{"compound": "clean Pt(111) surface", "system": "one impact of a neutral 14.3 eV Xe atom, incident at 45° from the normal, on a line that passes 0.89 Å from Pt at the top and 1.11 Å from Pt at the top, slab at 0 K, depths below the host's highest atom, negative above it", "method": "r²SCAN molecular dynamics", "remark": "one trajectory, not a mean", "depth of the projectile (at 1.3 fs) [Å]": -4.33, "depth of the projectile (at 16.5 fs) [Å]": -3.84, "depth of the projectile (at 30.6 fs) [Å]": -3.37, "depth of the projectile (at 44.8 fs) [Å]": -2.91, "depth of the projectile (at 59 fs) [Å]": -2.46, "depth of the projectile (at 73.7 fs) [Å]": -2.02}
{"compound": "clean W(100) surface", "system": "one impact of a neutral 8 eV He atom, incident along the normal, on a line that passes 1.27 Å from W at the top and 1.01 Å from W 1.5 Å below the top, slab at 0 K, depths below the host's highest atom, negative above it", "method": "r²SCAN molecular dynamics", "remark": "one trajectory, not a mean", "depth of the projectile (at 19.6 fs) [Å]": -0.20, "depth of the projectile (at 24.9 fs) [Å]": -0.01, "depth of the projectile (at 34.2 fs) [Å]": -0.53, "depth of the projectile (at 41.9 fs) [Å]": -1.39, "depth of the projectile (at 49 fs) [Å]": -2.35, "depth of the projectile (at 55.8 fs) [Å]": -3.34}